Simulation summary

crystal & space group & system & theory & remark & result \\
\hline
BeCdSe2 & Cm & -1.5% biaxial strain in the (010) plane & DFT-r2SCAN & - & lowest optical phonon at the zone centre (negative if imaginary) 38.25 cm⁻¹; mean electronic relative permittivity 6.142; long-wavelength refractive index (mean over directions) 2.478 \\
AgBiF₄ & I4₁/amd & - & DFT-HSE06 & - & energy of formation -2.0 eV per atom \\
ZnPbP₂ & I4̄2d & +1% biaxial strain in the (001) plane & r2SCAN+rVV10 & - & volume 24 Å³ per atom \\
Lu₄O & Pm3̄m & - & DFT-HSE06 & doubtful: it includes the strain energy of another functional's geometry & energy of formation -1.0 eV per atom \\